Computed values

When Ti16Ge8O47Se (space group P1) is calculated with HSEsol, the mean atomic volume is 19.2 A^3/atom.
When Hf1 Mg4 Te6 (space group P-31m, #162) is calculated with HSE06, the calculated E<sub>g</sub>^dir is 1.36 eV.
We ran HSE06 on Ca3CdZnAs2S2 (space group R3m) and found that its calculated E<sub>g</sub>^dir is 1.77 eV.
We ran HSE06 on MgTe2O5 (space group Pbcn) and found that its calculated band gap is 3.34 eV.
We ran r2SCAN on Ag1 Al16 O24 (space group C2/m, #12) and found that its magnetic moment per atom is 0.00 Bohr magnetons per atom.
When KNaBa4Ir2O12 (space group P-1) is calculated with r2SCAN, the relative mass loss Δm/m<sub>0</sub> for the first O<sub>2</sub> release step is 0.4 %.
When Hf2 Os4 Si1 Sn1 (space group P4/mmm, #123) is calculated with r2SCAN, the magnetic moment per atom is 0.00 Bohr magnetons per atom.
When Sn1 Te8 (space group P3<sub>1</sub>21, #152) is calculated with r2SCAN+rVV10, the magnetic moment per atom is 0.00 Bohr magnetons per atom.